Computed values

When the gas-phase dissociation SnMe(CF3) → SnMe + CF3 is calculated with CCSD(T)//ωB97X-D3(BJ) (remark: not checked against measurements), the D_0 is 2.51 eV.

When the gas-phase dissociation Ru(EtCp)Me(CO) → Ru(EtCp)(CO) + CH3 is calculated with PBE0-D3(BJ)//ωB97X-D3(BJ) (remark: not checked against measurements), the D_0 is 2.46 eV.

We ran PBE0-D3(BJ)//ωB97X-D3(BJ) on the gas-phase dissociation Sb(iPr)Cl2 → Sb(iPr)Cl + Cl (remark: not checked against measurements) and found that its D_0 is 3.47 eV.

We ran B2GP-PLYP-D3(BJ)//ωB97X-D3(BJ) on the gas-phase dissociation SiCpF → SiF + Cp (remark: not checked against measurements) and found that its D_0 is 3.31 eV.

We ran PBE0-D3(BJ)//ωB97X-D3(BJ) on the gas-phase dissociation Br2 → Br + Br (parent molecule: bromine) (remark: not checked against measurements) and found that its D_0 is 1.97 eV.

When the gas-phase dissociation Sb(SiH3)3 → Sb(SiH3)2 + SiH3 is calculated with CCSD(T)//ωB97X-D3(BJ) (remark: not checked against measurements), the D_0 is 2.49 eV.

We ran ωB97M-V//ωB97X-D3(BJ) on the gas-phase dissociation SiCpH2 → SiH2 + Cp (remark: not checked against measurements) and found that its D_0 is 1.89 eV.

We ran B2GP-PLYP-D3(BJ)//ωB97X-D3(BJ) on the gas-phase dissociation TiCl4(SMe2) → TiCl3(SMe2) + Cl (remark: not checked against measurements) and found that its D_0 is 3.44 eV.